{"compound": "amorphous InGaZnO4 of low density (5.53 g/cm³)", "system": "O atom (bonded to 1 Ga and 2 Zn; to 2 Ga and 2 Zn without the defect; 3.28 Å from the defect) at interstitial H (charge +1; as a hydroxyl; nearest metals Zn at 2.5 Å, Zn at 2.5 Å, In at 2.8 Å, Zn at 3.4 Å and In at 3.5 Å)", "method": "LAK on r2SCAN geometries", "remark": "such values missed their lab check; a learned potential made the glass", "C_Q(¹⁷O) [MHz]": 3.12}